CCSD(T)//ωB97X-D3(BJ) gives the dissociative (e,2e) reaction of gas-phase InOBr leading to neutral InBr and the O⁺ ion (remark: not checked against measurements) a thermochemical threshold at 0 K of 15.79 eV.
RPBE//r2SCAN+rVV10 predicts that the removal of one surface atom as SiF4(g) on restructured surface of fluorine-containing amorphous SiO<sub>2</sub> following uptake of 0.7 HF per nm² (1.45 nm^2 surface supercell) (remark: not checked against measurements; a rebuilt layer, which a real surface needn't reach; an upper bound; one patch of a glass that a learned potential made) has a ΔE<sub>removal</sub> at the most favorable site found, with any ligands drawn from the surface of 5.38 eV.